First-principles data

Task: estimate the rev-vdW-DF2 result for Mo(ads) on tetragonal MoSi₂(112) with Si termination and 14.5 O(ads) per nm² already present (in-plane cell area 1.24 nm²) (remark: the surface itself rearranges; the layer rearranges into a higher form than its reference, and a lower one may exist; the layer has a lower arrangement that the search missed; may include a further rebuilding of the surface).
Answer: shortest Mo–Si bond length between adsorbate and surface 2.42 Å and minimum Mo(ads)-Mo(surf) bond distance 2.46 Å